{"compound": "AgCuIn", "space_group": "Imma", "method": "MACE-MPA-0 (machine-learned potential)", "Hill-averaged shear modulus G_H [GPa]": 20.79, "aggregate Young's modulus Y (VRH) [GPa]": 56.98}
{"compound": "As2 Ga3 Sb1", "space_group": "I-4m2", "method": "PET-OMAD-S (machine-learned potential)", "Hill-averaged shear modulus G_H [GPa]": 33.88, "aggregate Young's modulus Y (VRH) [GPa]": 84.87, "elastic stiffness coefficient c11 [GPa]": 108.5, "elastic stiffness coefficient c12 [GPa]": 22.04, "elastic stiffness coefficient c13 [GPa]": 42.01, "elastic stiffness coefficient c33 [GPa]": 85.40}
{"compound": "Mo4 N6 Ru1 Zr1", "space_group": "P3m1", "method": "MACE-MPA-0 (machine-learned potential)", "Hill-averaged shear modulus G_H [GPa]": 137.1, "aggregate Young's modulus Y (VRH) [GPa]": 358.9, "elastic stiffness coefficient c11 [GPa]": 450.8, "elastic stiffness coefficient c12 [GPa]": 200.3, "elastic stiffness coefficient c13 [GPa]": 226.3, "elastic stiffness coefficient c33 [GPa]": 658.5}
{"compound": "Mo1 O6 Te1", "space_group": "P4mm", "method": "SevenNet-l3i5 (machine-learned potential)", "Hill-averaged shear modulus G_H [GPa]": 100.0, "aggregate Young's modulus Y (VRH) [GPa]": 243.8, "elastic stiffness coefficient c11 [GPa]": 293.0, "elastic stiffness coefficient c12 [GPa]": 166.4, "elastic stiffness coefficient c13 [GPa]": 20.02, "elastic stiffness coefficient c33 [GPa]": 315.5}